Calculated properties

| compound | symmetry | method | remark | energy relative to the composition-weighted average of NbSe₂ and NbS₂ in their P3̄m1 forms [meV atom⁻¹] |
|---|---|---|---|---|
| Nb₄Se₇S | P3m1 | DFT-LDA | doubtful: it includes the strain energy of another functional's geometry | 0.830 |